formula, space group, system, method, remark, result
clean α-Al₂O₃(0001), -, "C atom (bonded to H, 2 C and Mg; C-C 1.41 to 1.42 Å, C-Mg 2.46 Å; one of 2 alike) of intact adsorbed MgCp2, coverage 0.73 per nm²", r2SCAN+rVV10, "partly dissociated, with a bond stretched by over 18%", bond length C-H 1.08 Å; height above the adsorbate-free surface's top heavy atom 3.3 Å
a-SiC:H with 42 at.% H (modeled as Si₄₀C₄₄H₆₀), -, "reaction Si-H + NH3 → Si-NH2 + H2 of one molecule with one Si-H bond, at one 1.49 Å bond picked for a low transition state, with the attacked Si bonded to 1 H and 3 C, and the leaving H to 1 Si", transition-state theory on r2SCAN+rVV10, "not checked against measurements; the glass is a bond-switching model; the highest of 2 saddles; rough, as the saddle's unstable mode wasn't resolved; no tunnelling or back reaction", "log10 of the prefactor in s⁻¹ (including the zero-point term, 25 °C) 10.7; log10 of the rate constant in s⁻¹ (once the molecule is beside the bond, 400 °C) 0.1; log10 of the rate per bond in s⁻¹ (in equilibrium with the gas at 1 bar, 400 °C) -3.4; log10 of the prefactor in s⁻¹ (including the zero-point term, 400 °C) 10.6; log10 of the rate constant in s⁻¹ (once the molecule is beside the bond, 900 °C) 4.5; log10 of the rate per bond in s⁻¹ (in equilibrium with the gas at 1 bar, 900 °C) 0.2"
B3 Br1 La2, P6̄m2, r2SCAN structure, HSE06 + Boltzmann transport with a constant relaxation time, the same calculation in r2SCAN missed its lab check on Hall coefficients for a constant mean free path; the mean Hall coefficient's sign depends on the scattering that is assumed, ordinary weak-field Hall coefficient at 295 K (negative if electron-like) (field along a) 7.43 ×10⁻¹⁰ m³/C; ordinary weak-field Hall coefficient at 295 K (negative if electron-like) (field along c) 36.8 ×10⁻¹⁰ m³/C; ordinary weak-field Hall coefficient at 295 K (negative if electron-like) (averaged over directions) 17.2 ×10⁻¹⁰ m³/C
BH₂Cl_ads on molybdenum (321), -, -, rev-vdW-DF2, "this method missed its lab check; some starts fell apart, so it may be short-lived", "adsorption energy (negative if bound) -2.67 eV; formation energy (against BH3(g), HCl(g) and H2(g)) -3.62 eV"